a shorted capacitor of polar (Pca21) Hf0.5Zr0.5O2 (111) between Ru(0001) electrodes (6 cation planes thick, ordered alloy, hcp Ru strained to fit the film, abrupt single-domain model, polarization counted from cubic fluorite, with W in place of the metal of the electrode's first plane at its top interface, polarized toward the top interface, at the interface that the polarization points away from) was studied in r²SCAN+rVV10 (remark: not checked against measurements; the film became distorted at an interface), where its number of contacts per unit area between film Hf and electrode Ru atoms equals 15.5 per nm², its d_min(Hf_film–Ru_electrode) equals 2.98 angstrom and its average Hf–Ru contact length (Hf in the film, Ru in the electrode) equals 3.41 angstrom. Within r²SCAN+rVV10, a shorted capacitor of monoclinic (P21/c) HfO2 (001) between RuAl(110) electrodes (8 cation planes thick, clamped to the polar phase's lattice, twofold axis a along the polar phase's long axis, CsCl-type RuAl strained to fit the film, abrupt single-domain model, at the narrower of its two interfaces) (remark: not checked against measurements) is found to have a number of contacts per unit area between film Hf and electrode Ru atoms of 14.0 per nm², a d_min(Hf_film–Ru_electrode) of 2.65 angstrom, an average Hf–Ru contact length (Hf in the film, Ru in the electrode) of 3.15 angstrom, a number of contacts per unit area between film Hf and electrode Al atoms of 10.2 per nm², a d_min(Hf_film–Al_electrode) of 2.87 angstrom and an average Hf–Al contact length (Hf in the film, Al in the electrode) of 3.17 angstrom.